Computed values

V_O + S near the interface of a-HfO₂ on a-InGa₃Zn₂O₈, depth in a-HfO₂ = 0.2 Å, relative to interface 1; TASK (remark: one site in one model; one charge is only metastable; the glass itself may hold the carrier; includes a wider rearrangement of the stack; its depth differs with its charge; the same calculation in HSE06 missed its lab check); transition level above valence band of amorphous InGa3Zn2O8 (+4/+3) 3.34 eV
complex of a Ga vacancy and added H near the a-Al₂O₃/a-InGa₃Zn₂O₈ heterointerface, depth in a-InGa₃Zn₂O₈ = 2.2 Å, relative to interface 1; HSE06 (remark: one site in one model; a metastable level; the glass itself may hold the carrier; the defect moves or rebonds away from this site; includes a wider rearrangement of the stack; this method missed its lab check); transition level above valence band of amorphous InGa3Zn2O8 (0/-1) 2.07 eV